According to ωB97M-V//PBE0-D3(BJ), the gas-phase reaction TaCl4(SH) → TaCl4 + SH (remark: not checked against measurements) has a DH_298 (bond dissociation enthalpy) of 265.0 kJ mol⁻¹, a Gibbs free energy of reaction at 298 K and 1 bar of 218 kJ mol⁻¹, a Gibbs free energy of reaction at 500 K and 1 bar of 186 kJ mol⁻¹ and a Gibbs free energy of reaction at 700 K and 1 bar of 155 kJ mol⁻¹.

At the PBE0-D3(BJ) level, the gas-phase reaction Ta(NEt)Me3 → Ta(NEt)Me2 + Me shows a DH_298 (bond dissociation enthalpy) of 332.6 kJ mol⁻¹ and a ΔS of reaction at T = 298 K and p = 1 bar of 150 J/(mol K).

According to ωB97M-V//PBE0-D3(BJ) in PySCF, the gas-phase reaction SnH2(PMe3) → SnH2 + PMe3 (remark: not checked against measurements) has a DH_298 (bond dissociation enthalpy) of 109.9 kJ mol⁻¹.

According to ωB97M(2)//PBE0-D3(BJ), the gas-phase reaction AsH2(OEt) → AsH2 + OEt (remark: not checked against measurements) has a DH_298 (bond dissociation enthalpy) of 285.5 kJ mol⁻¹.

At the ωB97M(2)//PBE0-D3(BJ) level, the gas-phase reaction La(SiH3)3 → La(SiH3)2 + SiH3 (remark: not checked against measurements) shows a DH_298 (bond dissociation enthalpy) of 221.7 kJ mol⁻¹.

According to CCSD(T)//PBE0-D3(BJ), the gas-phase reaction NbCl5(C2H4) → NbCl5 + C2H4 (remark: not checked against measurements) has a DH_298 (bond dissociation enthalpy) of 23.8 kJ mol⁻¹.

At the PBE0-D3(BJ) level, the gas-phase reaction BiF3 → BiF2 + F (remark: not checked against measurements) shows a DH_298 (bond dissociation enthalpy) of 420.2 kJ mol⁻¹ and a ΔS of reaction at T = 298 K and p = 1 bar of 140 J/(mol K).

According to r2SCAN-D4//PBE0-D3(BJ), the gas-phase reaction AlMeCl2(NMe3) → AlMeCl2 + NMe3 (remark: this method missed its lab check) has a DH_298 (bond dissociation enthalpy) of 153.8 kJ mol⁻¹.

According to ωB97M-V//PBE0-D3(BJ), the gas-phase reaction PMe2(SiMe3) → PMe2 + SiMe3 has a DH_298 (bond dissociation enthalpy) of 305.8 kJ mol⁻¹, a Gibbs free energy of reaction at 298 K and 1 bar of 253 kJ mol⁻¹, a Gibbs free energy of reaction at 500 K and 1 bar of 216 kJ mol⁻¹ and a Gibbs free energy of reaction at 700 K and 1 bar of 180 kJ mol⁻¹.

According to ωB97M-V//PBE0-D3(BJ), the gas-phase reaction TeCl(SMe) → TeCl + SMe (remark: not checked against measurements; spin-orbit coupling is treated only roughly) has a DH_298 (bond dissociation enthalpy) of 208.9 kJ mol⁻¹, a Gibbs free energy of reaction at 298 K and 1 bar of 167 kJ mol⁻¹, a Gibbs free energy of reaction at 500 K and 1 bar of 138 kJ mol⁻¹ and a Gibbs free energy of reaction at 700 K and 1 bar of 109 kJ mol⁻¹.

At the r2SCAN-D4//PBE0-D3(BJ) level, the gas-phase reaction BCl2(OiPr) → BCl(OiPr) + Cl (remark: not checked against measurements) shows a DH_298 (bond dissociation enthalpy) of 488.5 kJ mol⁻¹.

According to ωB97M-V//PBE0-D3(BJ), the gas-phase reaction SnBr4 → SnBr3 + Br has a DH_298 (bond dissociation enthalpy) of 279.6 kJ mol⁻¹, a Gibbs free energy of reaction at 298 K and 1 bar of 234 kJ mol⁻¹, a Gibbs free energy of reaction at 500 K and 1 bar of 202 kJ mol⁻¹ and a Gibbs free energy of reaction at 700 K and 1 bar of 170 kJ mol⁻¹.